Computed values

Task: estimate the GGA-PBEsol result for F7Ga2K [Cmmm] (lattice fixed to that of KSc2F7) (remark: without LO-TO splitting).
Answer: top optical phonon 496 cm⁻¹

Task: estimate the GGA-PBEsol result for Pd3PtSn4 [Pm] (remark: without LO-TO splitting).
Answer: top optical phonon 191 cm⁻¹